DFT results

Compound  Symmetry  Case  Functional  Remark  Result
TiN(111) slab with F adatoms filling all the positions that would continue the N sublattice  -  butanethiol adsorbed, 0.93 nm² surface unit cell, gas-phase pressure of 10 Pa  transition-state theory on r²SCAN+rVV10  not checked against measurements  log10 of the equilibrium fractional coverage by the intact molecule, ignoring reactions (250 °C) -9.0
gas-phase reaction Al(C2H5)I2 → AlI2 + C2H5  -  -  RPBE//PBE0-D3(BJ)  not checked against measurements  reaction enthalpy at 298 K 258.9 kJ/mol
interstitial N at the Σ7 (321)[-111] symmetric tilt grain boundary in CsCl-type NiAl  -  one solute atom per 0.92 nm²  DFT (PBEsol)  not checked against measurements  Rice-Wang change in the work of separation per solute atom (negative if embrittling) (solute at its most stable site on either fracture surface) -0.56 eV
a-InGaZnO (In:Ga:Zn = 2:2:1)  -  In atom (bonded to 5 O at 1.98 to 2.29 Å), quenched structure 7, no defects  LAK on r²SCAN geometries  such values missed their lab check, which had only other elements; a learned potential made the glass  quadrupole coupling C_Q of ¹¹⁵In -228 MHz
transition state in the aqueous cleavage of the Si-Ge bond of SiH2(GeH3)-GeH3 (a cluster model of SiGe) by HF with H3O⁺  -  3 further explicit waters, etchant at 1 mol/L, its parts already together, direct path with no adduct; at this point: Si-F forms, Si-Ge breaks and 3 H transfers  ωB97M-V/SMD//B3LYP-D4  -  Si-Ge Wiberg bond order (bond to the leaving group) 0.46; intrinsic atomic orbital charge on the central Si 0.74 e; intrinsic atomic orbital charge on the leaving Ge -0.20 e; Si-F Wiberg bond order (forming bond) 0.42
amorphous Ga-Zn oxide (Ga:Zn = 5:1)  -  O atom (bonded to 3 Ga; 2.86 Å from the defect) (the lower in coupling of 2 such) at interstitial H (charge +1; as a hydroxyl; nearest metals Ga at 2.4 Å, Ga at 2.6 Å, Ga at 2.6 Å, Ga at 2.8 Å and Ga at 3.4 Å)  HSE06 on r²SCAN geometries  such values missed their lab check; a learned potential made the glass; includes a lasting rearrangement of the glass  quadrupole coupling C_Q of ¹⁷O 4.65 MHz
Si(111) surface with all other sites capped by H  -  band of the antisymmetric Ge-H stretch of GeH3 bonded to Si (2 modes per cell) at the reacting site after the step GeH4(g) → GeH3* + H* (at two neighbouring top atoms (bare Si and bare Si)), 1.2 nm² supercell  r²SCAN+rVV10  the product may have lower forms  harmonic wavenumber (intensity-weighted mean) 2139 cm-1; anharmonic wavenumber (Morse estimate) 2061 cm-1; harmonic wavenumber with D in place of H 1525 cm-1
a-InGaZnO (In:Ga:Zn = 5:1:6)  -  In atom (neighbours O at 2.08, 2.10, 2.18 and 2.35 Å; H at 1.78 Å; nearest metal Zn at 3.07 Å; 1.78 Å from the defect) at an O vacancy holding one H (charge 0; as H on metal; the missing O was bonded to 2 In and 2 Zn; nearest metals In at 2.0 Å, Zn at 2.0 Å, In at 2.2 Å, Zn at 2.7 Å and Ga at 3.6 Å)  LAK on r²SCAN geometries  a learned potential made the glass; this form is never the stable one in HSE06  net s spin on the atom (in its PAW sphere) -0.005 electrons; net p spin on the atom (in its PAW sphere) 0.003 electrons; net d spin on the atom (in its PAW sphere) 0.008 electrons
Al in place of one Cu atom 3.5 Å below the Al-terminated θ-CuAl2(001) surface  -  -  RPBE on rescaled rev-vdW-DF2 geometries  the same calculation in rev-vdW-DF2 missed its lab check on pure metals  substitution energy (Al taken from solid Al, Cu returned to solid Cu) 0.83 eV
gaseous ReO3(NH2)  -  name: amidotrioxorhenium  PBE0-D3(BJ)//ωB97X-D3(BJ)  not checked against measurements  vertical ionization energy 11.04 eV; adiabatic ionization energy 10.81 eV; vertical electron affinity 0.86 eV; adiabatic electron affinity 1.39 eV; anion vertical detachment energy 2.11 eV
gaseous GaH2(AsH3)  -  name: (arsine)dihydridogallium  ωB97M-V without VV10//ωB97X-D3(BJ)  -  dipole moment 3.20 D
monoclinic hafnium oxide  P21/c  hydrogen–fluorine defect pair (H(i)–F(O)), 4-fold Hf-coordinated O site, mean distance 2.20 Å, total magnetic moment 1 μB for q = -1 and 0 μB for q = -2, metastable configuration for q = -1  HISS  it has rearranged away from the named sites; one charge is never the lowest (negative U); such barriers missed their lab check, and real ones can be far lower  classical capture barrier from the configuration-coordinate curves (electron capture at charge -1) 0.04 eV; Marcus capture barrier (electron capture at charge -1) 0.04 eV
amorphous RuO2 film on Ru(0001) bearing 3.8 OH/nm² (model of the native oxide on Ru)  -  reaction O-H* + Hf(NMe2)4 → O-Hf(NMe2)3* + HNMe2 (Hf(NMe2)4 = tetrakis(dimethylamido)hafnium) at a full inhibitor layer of (dimethylamino)trimethylsilane (bound by SiMe3(NMe2) + H* → SiC3H9* + C2H7N; 2.5 per nm²), 1.57 nm² surface unit cell  r²SCAN+rVV10  a surface atom is drawn up, over an unknown barrier; its electronic state is in doubt; one patch of a glass that a learned potential made  Bader charge of the reacting O atom at the transition state -1.20 e; Bader charge of the reacting H atom at the transition state 0.58 e; Bader charge of the reacting Hf atom at the transition state 2.49 e; Bader charge of the reacting N atom at the transition state -1.23 e
RuAl (ruthenium aluminide)  Pm-3m  free-standing 2.95 nm thick (110) film, 14-layer slab at 300 K, current in the [001] direction, from site projections within atomic spheres  r2SCAN meta-GGA  magnetic here, unlike the bulk, perhaps spuriously; functionals differ widely on its moments  share of the ballistic conductance (layer 1 from the top, Al/Ru) 7.6 %; share of the ballistic conductance (layer 2 from the top, Al/Ru) 6.9 %; share of the ballistic conductance (layer 3 from the top, Al/Ru) 6.7 %; share of the ballistic conductance (layer 4 from the top, Al/Ru) 7.1 %; share of the ballistic conductance (layer 5 from the top, Al/Ru) 7.1 %; share of the ballistic conductance (layer 6 from the top, Al/Ru) 7.4 %
aqueous C2H2N3⁻  -  singlet; ligand, in any protonation state: 1,2,3-triazole  ωB97M-V/SMD//B3LYP-D4 with 12 explicit outer waters  -  mean total intrinsic atomic orbital charge on the outer waters -0.37 e
cubic diamond (carbon)  -  indium substitutional (In(C)), most stable geometry for each charge state  HSE06 hybrid DFT  it may have changed its form  transition level above the valence band top at +1% strain under uniaxial stress along [110] in the most favourable orientation (+1/0) 0.679 eV
CH3C(CH3)N adsorbed on Ni(111)  -  -  r²SCAN+rVV10//rev-vdW-DF2  the same calculation in rev-vdW-DF2 missed its lab check  formation energy (against CH4(g), NH3(g) and H2(g)) 1.97 eV
amorphous InGaZnO4  -  In atom (bonded to 5 O at 2.02 to 2.29 Å), quenched structure 2, no defects  LAK on r²SCAN geometries  such values missed their lab check, which had only other elements; a learned potential made the glass  quadrupole coupling C_Q of ¹¹⁵In 173 MHz
gas-phase dissociation ZrCl3(SMe) → ZrCl3 + SMe  -  -  B2GP-PLYP-D3(BJ)//ωB97X-D3(BJ)  not checked against measurements  bond dissociation energy at 0 K 3.68 eV
bare α-Al2O3(0001)  -  ordered monolayer of the thiol C6H5F9S (R-SH → RS* + H*, R = 1H,1H,2H,2H-perfluorohexyl, H* on a surface anion), 2.04 molecules per nm², 2 per cell  optB88-vdW on rev-vdW-DF2 geometries  not checked against measurements  reaction energy per molecule (from the uncoated surface and the gas, negative if favourable) -2.64 eV
monoclinic (P21/c) ZrO2 with N on 3.12% of the anion sites and compensating vacancies on 1.56% of the O sites  -  stress-free, Zr32O61N2 cell  DFT (PBEsol)  -  mean static permittivity (at fixed strain) 20.7; lowest principal static permittivity (at fixed strain) 17.4; middle principal static permittivity (at fixed strain) 21.7; highest principal static permittivity (at fixed strain) 22.9
gas-phase reaction MgCp(OH) → MgCp + OH  -  -  a collision-limit estimate on PBE0-D3(BJ)  not checked against measurements  log10 of an upper bound on the high-pressure rate constant in s⁻¹ (200 °C) -31.2; log10 of an upper bound on the high-pressure rate constant in s⁻¹ (300 °C) -22.9; log10 of an upper bound on the high-pressure rate constant in s⁻¹ (400 °C) -17.1
amorphous In-Ga-Zn oxide (In:Ga:Zn = 5:1:3)  -  O atom (bonded to 1 Ga and 2 Zn; 2.49 Å from the defect) at interstitial H (charge +1; as a hydroxyl; nearest metals Zn at 2.4 Å, In at 2.7 Å, Ga at 2.8 Å, In at 2.8 Å and Zn at 3.0 Å)  r2SCAN meta-GGA  not checked against measurements; a learned potential made the glass; without the cell's charged background, about 0.2 eV higher per unit of positive charge; with the core hole its sign may differ  initial-state O 1s binding-energy shift (relative to its element's mean in the defect-free film) 0.84 eV; initial-state O 1s binding-energy shift (relative to the same atom without the defect) 0.16 eV
reaction Ru(acac)2(CO)2(g) + 2 SiH4(g) → Ru(s) + 2 SiH3OC(CH3)(CHC(CH3)(O))(g) + 1/2 C2H4(g) + CO2(g)  -  acac: acetylacetonate  RPBE//rev-vdW-DF2  this method missed its lab check, putting depositions too far uphill  electronic reaction energy -0.82 eV; reaction free energy with each gas at 1 bar (200 °C) -1.13 eV; reaction free energy with each gas at 1 bar (300 °C) -1.22 eV; reaction free energy with each gas at 1 bar (400 °C) -1.32 eV
zinc-blende gallium phosphide  -  B(i) diffusion, path: the lowest for long-range travel, charge +1  HSE06 hybrid DFT  not checked against measurements  migration barrier 0.95 eV; migration volume (positive if pressure raises the barrier) -4.9 Å³; slope of the migration barrier with tensile biaxial strain in the (001) plane (minimum over orientations) 6 meV/%; slope of the migration barrier with tensile biaxial strain in the (001) plane (maximum over orientations) 81 meV/%; slope of the migration barrier with tensile strain under uniaxial stress along [110] (minimum over orientations) 3 meV/%; slope of the migration barrier with tensile strain under uniaxial stress along [110] (maximum over orientations) 62 meV/%
ordered Ge0.25Si0.75  P-4m2  niobium replacing germanium (Nb(Ge)), ordered alloy  r2SCAN meta-GGA  may be far off, from a poor partition  Bader charge of the Nb atom (defect charge +1) 0.87 e; Bader charge of the Nb atom (defect charge 0) 0.86 e; Bader charge of the Nb atom (defect charge -1) 0.84 e
perovskite polymorph of SrTiO3  -  (110) film at +2% biaxial strain, space group Cc, pseudocubic axes a ≤ b  PBEsol on r²SCAN+rVV10 geometries  not checked against measurements  mean Born effective charge of Sr along a 2.54 e; mean Born effective charge of Sr along b 2.54 e; mean Born effective charge of Sr along c 2.59 e; mean Born effective charge of Ti along a 6.80 e; mean Born effective charge of Ti along b 6.80 e; mean Born effective charge of Ti along c 6.28 e
InCl3 adsorbed on a free monolayer of MoS2  -  coverage 0.72 per nm², intact  r²SCAN+rVV10  -  shortest bond from adsorbate In to surface S 2.76 Å; largest change in In-Cl bond length on adsorption 0.028 Å
α-quartz silica  P3221  sodium–zirconium defect pair (Na(i)–Zr(Si)), charge state +1  r2SCAN meta-GGA  -  Bader charge of O (one atom 4.2 Å from the defect's centre) -1.64 e; Bader charge of Si (one atom 4.3 Å from the defect's centre) 3.25 e
an antiparallel bilayer of PtSe2 in AbC AcB stacking  -  at +2% biaxial strain, sites lettered from the bottom, anions in capitals  DFT-LDA  not checked against measurements  interlayer spacing between the facing atomic planes 2.593 Å; electrostatic potential step (vacuum above minus below) 104.9 mV; interlayer shear mode of rigid layers 20.2 cm-1; interlayer breathing mode of rigid layers 33.7 cm-1; mean electrostatic potential at the upper layer's atoms minus the lower's 90.4 mV
Ge (Fd-3m) with B on 0.781% of the Ge sites (3.4×10²⁰ cm⁻³)  -  periodic array of neutral dopants, at the undoped r2SCAN lattice  r2SCAN meta-GGA  -  mean linear lattice strain if the cell were freed -0.250 %; linear lattice strain per dopant density -7.32 Å³
CHCHCCHCH adsorbed on Si-terminated NiSi2(111)  -  -  rev-vdW-DF2  this method missed its lab check  formation energy (against CH4(g) and H2(g)) 5.75 eV